First-principles data

1. zincblende SiC, Si_C defect, net spin 1 μB at charge +1 and 0 μB at charge 0: HISS + one-dimensional multiphonon theory with HSE06 coupling (remark: other routes probably dominate; such values missed their lab check badly, and real capture can be far faster) direct multiphonon electron capture cross-section at 300 K, charge state +1 4.2e-24 cm²
2. hafnon (HfSiO4), Sn_Hf defect, net spin 0 μB at charge 0 and 1 μB at charge -1: HISS + one-dimensional multiphonon theory with HSE06 coupling (remark: one charge is never the lowest (negative U); such values missed their lab check badly, and real capture can be far faster) direct multiphonon electron capture cross-section at 300 K, charge state 0 4.7e-16 cm²
3. wurtzite GaN (P63mc), B on Ga's site next to Fe on Ga's site, net spin 5 μB at charge 0 and 4 μB at charge -1: DD-r²SCAN + one-dimensional multiphonon theory with HSE06 coupling (remark: other routes probably dominate; such values missed their lab check badly, and real capture can be far faster) direct multiphonon electron capture cross-section at 300 K, charge state 0 3e-18 cm²
4. zincblende GaAs, Ta_Ga defect, net spin 0 μB at charge +2 and 1 μB at charge +1: HSE06 + one-dimensional multiphonon theory (remark: other routes probably dominate; such values missed their lab check badly, and real capture can be far faster) σ_p (direct multiphonon, 300 K, q = +1) 7.6e-19 cm², σ_p (direct multiphonon, 150 K, q = +1) 5.6e-19 cm², σ_p (direct multiphonon, 450 K, q = +1) 7.8e-19 cm², hole trapping coefficient at 300 K via direct multiphonon emission, trap charge state +1 prior to capture 1.2e-11 cm³/s, E_a(σ_p) near 300 K, q = +1 before capture 0.00 eV
5. bixbyite In2O3, Mo_In-V_In complex, on the In site with 6 O neighbours at a mean 2.18 Å and the In site with 6 O neighbours at a mean 2.19 Å, net spin 1 μB at charge +1 and 0 μB at charge 0: r²SCAN + one-dimensional multiphonon theory with HSE06 coupling (remark: one charge is never the lowest (negative U); the host also self-traps holes; such values missed their lab check badly, and real capture can be far faster) σ_p (direct multiphonon, 300 K, q = 0) 6.7e-15 cm²
6. diamond cubic Si (Fd-3m), In_Si-Ni_i complex, net spin 1 μB at charge 0 and 0 μB at charge -1, in a metastable form at charge -1: HSE06 + one-dimensional multiphonon theory (remark: other routes probably dominate; depends on where the coupling is taken; such values missed their lab check badly, and real capture can be far faster) direct multiphonon electron capture cross-section at 300 K, charge state 0 8.5e-19 cm², direct multiphonon electron capture cross-section at 150 K, charge state 0 6.3e-20 cm², direct multiphonon electron capture cross-section at 450 K, charge state 0 3.7e-18 cm², electron trapping coefficient at 300 K via direct multiphonon emission, trap charge state 0 prior to capture 1.8e-11 cm³/s, local Arrhenius activation energy of the electron-capture cross-section σ_n at about 300 K, trap charge 0 before capture 0.10 eV
7. baddeleyite-type HfO2, Fe_i defect, net spin 3 μB at charge +3 and 4 μB at charge +2: DD-r²SCAN + one-dimensional multiphonon theory with HSE06 coupling (remark: a lower electronic state was found; the host also self-traps holes; the repulsion is overstated; such values missed their lab check badly, and real capture can be far faster) σ_p (direct multiphonon, 300 K, q = +2) 4.6e-21 cm²
8. hexagonal La2O3 (P-3m1), vanadium (V, which isn't a vacancy) on La's site, net spin 1 μB at charge +1 and 2 μB at charge 0: DD-r²SCAN + one-dimensional multiphonon theory with HSE06 coupling (remark: from an extrapolated curve; other routes probably dominate; depends on where the coupling is taken; such values missed their lab check badly, and real capture can be far faster) direct multiphonon electron capture cross-section at 300 K, charge state +1 3.6e-17 cm²
9. monoclinic Ga2O3, Be_Ga-V_O complex, on the Ga site with 4 O neighbours at a mean 1.84 Å and the O site with 3 Ga neighbours at a mean 1.91 Å, net spin 1 μB at charge 0 and 0 μB at charge -1, in a metastable form at charge -1: HSE06 + one-dimensional multiphonon theory (remark: one charge is never the lowest (negative U); such values missed their lab check badly, and real capture can be far faster) direct multiphonon electron capture cross-section at 300 K, charge state 0 2.1e-16 cm², direct multiphonon electron capture cross-section at 150 K, charge state 0 1.2e-18 cm², direct multiphonon electron capture cross-section at 450 K, charge state 0 1.6e-15 cm², electron trapping coefficient at 300 K via direct multiphonon emission, trap charge state 0 prior to capture 4.8e-09 cm³/s, local Arrhenius activation energy of the electron-capture cross-section σ_n at about 300 K, trap charge 0 before capture 0.15 eV
10. rutile TiO2, Pt_Ti defect, net spin 0 μB at charge 0 and 1 μB at charge -1: HSE06 + one-dimensional multiphonon theory (remark: depends on the cell's size; from an extrapolated curve; such values missed their lab check badly, and real capture can be far faster) direct multiphonon electron capture cross-section at 300 K, charge state 0 2.9e-15 cm², direct multiphonon electron capture cross-section at 150 K, charge state 0 4.6e-15 cm², direct multiphonon electron capture cross-section at 450 K, charge state 0 2.2e-15 cm², electron trapping coefficient at 300 K via direct multiphonon emission, trap charge state 0 prior to capture 3.6e-08 cm³/s, local Arrhenius activation energy of the electron-capture cross-section σ_n at about 300 K, trap charge 0 before capture -0.02 eV
11. C-type Sc2O3, N_O defect, net spin 1 μB at charge +4 and 2 μB at charge +3, in a metastable form at charge +4: HISS + one-dimensional multiphonon theory with HSE06 coupling (remark: may be a broken-symmetry spin state; one charge is never the lowest (negative U); an unsure charge correction; the carrier changes its orbital on the way; the repulsion is overstated; such values missed their lab check badly, and real capture can be far faster) σ_p (direct multiphonon, 300 K, q = +3) 1e-23 cm²
12. β-Si3N4 (P63/m), B on Si's site next to a vacancy of N, on the N site with 3 Si neighbours at a mean 1.73 Å, net spin 1 μB at charge -1 and 0 μB at charge -2: r²SCAN + one-dimensional multiphonon theory with HSE06 coupling (remark: one charge is never the lowest (negative U); the pair isn't bound at some charges; the carrier changes its orbital on the way; one vibration describes it poorly; other routes probably dominate; such values missed their lab check badly, and real capture can be far faster) σ_p (direct multiphonon, 300 K, q = -2) 3.9e-23 cm²